DFT results

Formula & Functional & min. Rh-Rh interatomic distance, d$_{min}$ [angstrom] \\
\hline
the Σ59 (553)[1-10] symmetric tilt grain boundary in fcc Rh & r2SCAN & 2.47 \\